{"formula": "clean (10-10) facet of Ru", "case": "MoO2Cl2 adsorbed on a full inhibitor layer of (dimethylamino)trimethylsilane (bound by SiMe3(NMe2) → SiC5H14N* + ½ H2; 2.2 per nm²), less one molecule per cell,, supercell area of 0.92 nm²", "xc": "r²SCAN+rVV10", "remark": "r2SCAN+rVV10's magnetism here may be an artefact", "nearest-neighbour distance from the molecule's O to surface Ru [Å]": 1.97, "nearest-neighbour distance from the molecule's Mo to surface Ru [Å]": 2.53, "precursor Mo height relative to the top of the undisturbed layer (highest heavy atom) [Å]": -2.9, "adsorbate net charge from Bader analysis [e]": -1.07}